Calculated properties

r²SCAN predicts that In1 N1 Ti4 (No. 194) has a mean atomic volume of 15.8 A^3/atom.